First-principles data

1. AgCuCdSiTe4 [I-4]: DFT (PBEsol) average volume per atom 29.0 Å³ per atom
2. Mn2AgSnS4 [I-4]: r2SCAN meta-GGA (remark: doubtful) net magnetic moment μ 0.00 μ_B/atom
3. Fe4CoBi4 [I4/m], same cell size and shape as Fe4CoSb4: DFT (PBEsol) net magnetic moment μ 1.05 μ_B/atom
4. W2CoNiAl4 [P4/mmm]: DFT (PBEsol) spectral reflectance at 589 nm 63.97 %, n at 589 nm 3.277, absorption index k at 589 nm 4.253, n at 193 nm 2.180, absorption index k at 193 nm 2.213